DFT results

DFT-LDA predicts that Rb6Se5Te (P31m) has a strong-absorption edge at α = 10 × 10⁴ cm⁻¹ of 2.247 eV, a R(589 nm) of 23.55 %, an optical constant n at 589 nm of 2.872, an optical extinction coefficient at a wavelength of 589 nm of 0.190, an optical constant n at 193 nm of 1.228 and an optical extinction coefficient at a wavelength of 193 nm of 1.268.